ScMg5 (space group Cmmm) was studied in r2SCAN meta-GGA, where its formation enthalpy equals -0.01 eV atom⁻¹.
triclinic C<sub>16</sub>H<sub>15</sub>NO<sub>3</sub> (space group P-1) was studied in r²SCAN+rVV10, where its formation enthalpy equals -0.12 eV atom⁻¹.